Simulation summary

gold(I) cyanide [P6mm, #183]
functional: r2SCAN+rVV10
bulk modulus: 64 GPa

Pd2Ag3Au [Cmmm, #65]
functional: r²SCAN
bulk modulus: 135 GPa

Ba3FeIr2O9 [P63/mmc]
functional: r2SCAN+U
bulk modulus: 138 GPa

ScFe4Sn6 [I-42m, #121]
functional: r²SCAN
bulk modulus: 76 GPa

YCrIrO6 [P-31c]
functional: r2SCAN+U
bulk modulus: 162 GPa

Cs2NaAu3(CN)6 [P63/mmc]
functional: r²SCAN
bulk modulus: 16 GPa

La4Zn3Si5 [P-6m2, #187]
functional: r²SCAN
bulk modulus: 82 GPa

Zr5Pb3Sb [P63/mcm]
functional: r²SCAN
bulk modulus: 105 GPa

Zr4N5 [C2/m, #12]
functional: r²SCAN
bulk modulus: 217 GPa

Ba3Sn2P4 [P21/c, #14]
functional: r2SCAN+rVV10
bulk modulus: 43 GPa

Y6GeAs2Se3 [C2/m]
functional: r²SCAN
bulk modulus: 78 GPa

FeCoAs4 [P2/m, #10]
functional: r²SCAN
bulk modulus: 135 GPa

Zr3CoNiIrAl3 [P-6]
functional: r²SCAN
bulk modulus: 153 GPa

W6AlGe [Pm-3, #200]
functional: r²SCAN
bulk modulus: 276 GPa

Ba2Tb2Cu2Ti2O11 [P4/mmm, #123]
functional: r²SCAN
bulk modulus: 146 GPa

Ta2NiP [Amm2, #38]
functional: r²SCAN
bulk modulus: 247 GPa

AgAu5Ga [P4/mmm, #123]
functional: r²SCAN
bulk modulus: 128 GPa

Hf4Fe3Rh [Pmmm, #47]
functional: r²SCAN
bulk modulus: 165 GPa

La2SbTe [Pmmn, #59]
functional: r2SCAN+rVV10
bulk modulus: 59 GPa

Al2TiCl8 [C2/c, #15]
functional: r2SCAN+U+rVV10
bulk modulus: 12 GPa

Ni7Pt3 [C2/m]
functional: r²SCAN
bulk modulus: 224 GPa

BaRhSb [P213]
functional: r2SCAN+rVV10
bulk modulus: 65 GPa

BaRhIrP2 [I-4m2, #119]
functional: r²SCAN
bulk modulus: 104 GPa

Pd5Te [C2/m, #12]
functional: r²SCAN
bulk modulus: 152 GPa

CsCuZrSe3 [Cmcm]
functional: r2SCAN+rVV10
bulk modulus: 40 GPa

Hf4As3P [P-3m1, #164]
functional: r²SCAN
bulk modulus: 139 GPa

half-Heusler YPdSb [F-43m, #216]
functional: r²SCAN
bulk modulus: 96 GPa

Cu2NiMn3O8 [R-3m, #166]
functional: r2SCAN+U
bulk modulus: 172 GPa

Y3NiZn2Al3 [P-62m, #189]
functional: r²SCAN
bulk modulus: 85 GPa

Cu3Zn2Ga [Cmmm, #65]
functional: r²SCAN
bulk modulus: 133 GPa

CsCrP2S7 [C2, #5]
functional: r²SCAN
bulk modulus: 17 GPa

FeV2O5 [Cmcm]
functional: r2SCAN+U
bulk modulus: 192 GPa